Li2CuAl (F-43m) | DFT-PBEsol | electrical resistivity due to phonon scattering at room temperature along the least resistive direction 6.20 μΩ cm | maximum-to-minimum directional resistivity ratio 1.00 | ρph(77 K) from Ziman's resistivity formula 0.70 μΩ cm | phonon-limited temperature coefficient of resistivity α (300 K) 0.40 % per K | electron momentum relaxation time at room temperature (Drude model) 13.1 fs | PBEsol plasma energy 7.76 eV